{"compound": "Ru(acac)2(CO)2* → Ru(acac)(CO)2* + acac* on Ru(10-15) with 5.9 CO nm⁻² preadsorbed", "system": "1.69 nm² cell, acac: acetylacetonate", "method": "r²SCAN+rVV10//rev-vdW-DF2", "remark": "the same calculation in rev-vdW-DF2 missed its lab check on clean surfaces' barriers; DFT didn't follow the whole path", "activation barrier from the adsorbed reactant [eV]": 1.51}
{"compound": "surface reaction BH3_ads → BH2_ads + H_ads on Mo(321) with 7.2 × 10¹⁴ cm⁻² of preadsorbed Cl", "system": "1.11 nm² cell", "method": "RPBE//rev-vdW-DF2", "remark": "the layer rearranges into a higher form than its reference, and a lower one may exist; the top lies below the separated reactants or products", "activation barrier from the adsorbed reactant [eV]": -0.08, "reverse activation barrier from the separately adsorbed products [eV]": 0.30, "energy of the transition state less that on the clean surface, both relative to the gas [eV]": 0.67}
{"compound": "surface reaction RhCl(CO)2_ads → Rh(CO)2_ads + Cl_ads on Rh(111) with 15.9 × 10¹⁴ cm⁻² of preadsorbed Zn", "system": "1.01 nm² cell", "method": "r²SCAN+rVV10//rev-vdW-DF2", "remark": "the same calculation in rev-vdW-DF2 missed its lab check on clean surfaces' barriers; it may split as it lands; the slab's lower magnetic state isn't used", "activation barrier from the adsorbed reactant [eV]": 0.02}